First-principles data

Compound & Symmetry & Case & Functional & Ionization potential (IP) [eV] \\
\hline
ScYCSe & P6$_3$mc, no. 186 & (11$\bar{2}$0) surface plane, 7.2-Å-thick slab & DFT-PBEsol & 3.8 \\
NaSmSe2 & R-3m & (11-20) surface, 4.2 Å film & DFT (r2SCAN) & 5.3 \\